Computed values

According to optB88-vdW, ZrNbCN in P4/mmm (P4/mmm ordering, 33% unlike pairs) (remark: doubtful: it includes the strain energy of another functional's geometry) has a relative energy taking the P4mm atomic ordering with 17% unlike-species pairs as zero of -10.73 meV/atom.